Simulation summary

DFT (PBEsol) predicts that neutral antisite Pd on the Ru sublattice in PdRuV6 (Pm-3) (32-atom simulation cell, with respect to the elemental phases) has an E_form of 0.38 eV.